Computed values

crystal  space group  system  method  remark  result
carbon (C)  Fd-3m  defect pair of Ge at a substitutional site and N at a substitutional site (GeC–NC), charge -1, Cs symmetry, local vibrational mode: the only one  HSE06 at r2SCAN's lattice  -  vibrational frequency in the harmonic approximation 1491 cm⁻¹
α-gallium(III) nitride  -  defect pair of a substitutional Mg impurity at the Ga site and the Be interstitial (Mg_Ga–Be_i), charge +1, Cs symmetry, local vibrational mode: the 2nd highest of 8  PBEsol at r2SCAN's lattice  -  vibrational frequency in the harmonic approximation 796 cm⁻¹
bare molybdenum (110) substrate  -  band of the bend of CH bonded to two C and two Mo (the 7th highest in wavenumber of 7 such; 3 modes per cell) at the reacting site before the step C5H5* → C5H4* + H* (earlier: Cp is adsorbed alone), 1.1 nm² cell  PBEsol  such values missed their lab check in r2SCAN+rVV10  intensity-weighted band centre (harmonic) 745 cm⁻¹
α-cristobalite SiO2(101) with 4.9 single silanols per nm²  -  band of the bend of OH bonded to Hf (mixed with the bend of OH bonded to Hf and Si; one mode per cell) at the reacting site after the step Hf-O-H* + Hf(NMe2)4 → Hf-O-Hf(NMe2)3* + HNMe2 (earlier: HfCl4 binds at O-H and loses Cl as HCl, then H2O replaces the grafted group's Cl with OH, releasing HCl (three times)), 1.6 nm² cell  rev-vdW-DF2  such values missed their lab check in r2SCAN+rVV10; the product may have lower forms; less sure, as it couples to atoms that were held  vibrational frequency in the harmonic approximation 559 cm⁻¹